Computed values

| Formula | Case | Theory | Remark | Transition level above valence band (0/-1) [eV] | Transition level below conduction band (0/-1) [eV] |
|---|---|---|---|---|---|
| cubic AlSb | Bᵢ | r2SCAN+rVV10 with HSE06 band edges | a lower state may be missing; spin-orbit coupling matters here, and is left out; a charge may not be stable | 1.01 | 0.75 |